Simulation summary

## cubic NiBiSe (001) [P213], 9.2 Å slab
LDA results
remark: doubtful: it includes the strain energy of another functional's geometry
specific surface energy: 0.66 J/m^2

## hexagonal SrMgAl4 (10-10) [P6/mmm], 8.0 Å slab
PET-OMat-S (machine-learned potential) results
specific surface energy: 0.87 J/m^2

## orthorhombic Hf3Pt2PdZnIn2 (010) [Amm2], 6.4 Å slab
HSE03 results
remark: doubtful: it includes the strain energy of another functional's geometry
specific surface energy: 1.80 J/m^2

## Hf6PtSe2 [P-62m], (10-10) surface, 19.2 Å film
PBEsol results
specific surface energy: 1.36 J/m^2

## cubic CsLiSeO4 (110) [F-43m], 8.6 Å slab
PBEsol results
specific surface energy: 0.30 J/m^2

## PdAu3Cu2In3 [P-62m], (10-10) surface, 13.2 Å film
vdW-DF3-opt1 results
remark: doubtful: it includes the strain energy of another functional's geometry
specific surface energy: 1.13 J/m^2

## tetragonal ordered Mg0.2Cd0.8Se (100) [I-4], 4.8 Å slab
HISS results
remark: doubtful: it includes the strain energy of another functional's geometry
specific surface energy: 0.56 J/m^2

## trigonal InBSb2 (11-20) [P3m1], 8.1 Å slab
r2SCAN+D3(BJ) results
remark: doubtful: it includes the strain energy of another functional's geometry
specific surface energy: 0.28 J/m^2

## cubic ScAgZn2 (110) [Fm-3m], 9.0 Å slab
PET-OMat-S (machine-learned potential) results
specific surface energy: 1.07 J/m^2

## rhombohedral CsSrBr3 (11-20) [R3c], 4.2 Å slab
PBEsol+D3(BJ) results
remark: doubtful: it includes the strain energy of another functional's geometry
specific surface energy: 0.35 J/m^2

## tetragonal SrHF (100) [P4/nmm], 14.3 Å slab
PET-MAD-S 1.6 (machine-learned potential) results
specific surface energy: 0.64 J/m^2

## MgZrN2 [I41/amd], (110) surface, 4.7 Å film
LDA results
remark: doubtful: it includes the strain energy of another functional's geometry
specific surface energy: 3.14 J/m^2

## Ca3In3Sn2 [Cmcm], (010) surface, 11.6 Å film
PET-OMat-S (machine-learned potential) results
specific surface energy: 0.39 J/m^2

## Fe [R-3m], (0001) surface, 7.7 Å film
SevenNet-0 (machine-learned potential) results
specific surface energy: 1.24 J/m^2
measured: Fe (phase not stated): mean surface energy 1.95 J/m² (crystal-vapor)

## hexagonal SrPtAs (11-20) [P-6m2], 10.6 Å slab
HSE06 results
remark: doubtful: it includes the strain energy of another functional's geometry
specific surface energy: 0.92 J/m^2

## orthorhombic TiCo6Al5 (010) [Cmmm], 6.0 Å slab
LDA results
remark: doubtful: it includes the strain energy of another functional's geometry
specific surface energy: 2.46 J/m^2

## Ti2TaMo2 [R-3m], (0001) surface, 4.6 Å film
PBEsol results
specific surface energy: 2.38 J/m^2

## SrZrPd2 [P4/mmm], (110) surface, 9.6 Å film
PBEsol results
specific surface energy: 0.94 J/m^2

## tetragonal YbVO4 (100) [I41/amd], 10.5 Å slab
LDA results
remark: doubtful: it includes the strain energy of another functional's geometry
specific surface energy: 0.69 J/m^2

## hexagonal TaZn3 (0001) [P63/mmc], 11.1 Å slab
LDA results
remark: doubtful: it includes the strain energy of another functional's geometry
specific surface energy: 2.33 J/m^2

## Pt5NiGeSi2 [Amm2], (010) surface, 11.5 Å film
HSE06 results
remark: doubtful: it includes the strain energy of another functional's geometry
specific surface energy: 1.65 J/m^2

## Mo2Sb3 [C2/m], (100) surface, 5.9 Å film
MACE-MPA-0 (machine-learned potential) results
specific surface energy: 0.52 J/m^2

## Li2SrSe2 [P-3m1], (11-20) surface, 6.4 Å film
PBEsol results
specific surface energy: 0.62 J/m^2

## hexagonal WCo (10-10) [P63/mmc], 4.1 Å slab
HSE06 results
remark: doubtful: it includes the strain energy of another functional's geometry
specific surface energy: 3.46 J/m^2